First-principles data

Compound	Space group	System	Method	Density of states within about 0.4 eV of the Fermi energy [states/eV per atom]
CaZr2Pd9	P4/mmm	-	optPBE-vdW	0.420
LaPt4Zn6	P-6m2, no. 187	Mg dopant on a Zn site (11-fold site), 1 in 18	HSE06 hybrid DFT	0.307
Co2AgAl3	P4/mmm	neutral Al vacancy (8-fold site), 24-atom cell	r2SCAN meta-GGA	0.347
PdNi2Ag3In9	P3m1, no. 156	neutral In vacancy (next to 3 Ag, 6 In, 1 Ni and 1 Pd), 45-atom cell	DFT (PBEsol)	0.332